DFT results

- HfZrO4 (space group Pc, No. 7), uniaxial [100] strain of +0.5%: GGA-PBE volume 11.9 A^3/atom
- Hf3VC4 (space group Pm-3m, No. 221): SevenNet-0 (machine-learned potential) ΔE_f -0.72 eV/atom
- Ga6AlN7 (space group C2/m): DFT-LDA (remark: doubtful: it includes the strain energy of another functional's geometry) ΔE_f -0.72 eV/atom
- CsKMnH6 (space group F-43m, No. 216): SCAN net magnetization 0.33 Bohr magnetons per atom
- SnGeO4 (space group P2/c), -2.4% biaxial strain in the (100) plane: r2SCAN meta-GGA calculated minimum direct band gap 2.697 eV
- HfZrSe4 (space group I41/a, No. 88): GGA-PBE theoretical density 6.646 g/cm^3, average nearest-neighbor distance 2.624 angstrom, a-axis lattice constant 6.561 angstrom, cell length c 13.59 angstrom, average distance from the Se site to its 2 nearest neighbors 2.683 angstrom
- Ni3Cd2Si3As6 (space group I-43m, No. 217): GGA-PBE ΔE_f 0.02 eV/atom
- ZrCl4 (space group P2/c, No. 13), biaxially strained by -1.2% in the (001) plane: DFT-LDA calculated E_gap 3.34 eV
- Be2InN2Cl (space group P-6m2, No. 187): GGA-PBE ΔE_f -0.30 eV/atom
- TaTi3Si4 (space group Pmmm, No. 47), uniaxial [001] strain of -3%: PBE+SOC calculated E_gap 0.00 eV
- Pb2ZrSnO6 (space group R3m), +1.6% biaxial strain in the (0001) plane: DFT-LDA CBM effective mass 0.35 m₀
- BaCr4Bi12 (space group Immm, No. 71): GGA-PBE a-axis lattice constant 10.04 angstrom, lattice parameter b 10.04 angstrom, cell length c 10.06 angstrom